With r2SCAN+D3(BJ), we obtain for ordered HfSe1.25Te0.75 in Pm an a of 6.531 Å, a b of 7.673 Å, a c lattice constant of 6.630 Å, a ρ of 7.458 g/cm^3, a mean NN distance of 2.718 Å and a lattice angle β of the conventional cell of 91.79 degrees.
With DFT-LDA, we obtain for a sheet of 2H-VS2 in P63/mmc (2 layers) (remark: doubtful) an E_vac − E_F of 6.2 eV.